formula  symmetry  system  method  calculated energy band gap [eV]
Nb-W-Mo compound Nb4W2Mo3  P-3m1  -  revTPSS  0.00
lead cadmium tin telluride (PbCdSnTe3)  P3m1  biaxially strained by +3.6% in the (0001) plane  PBEsol  0.00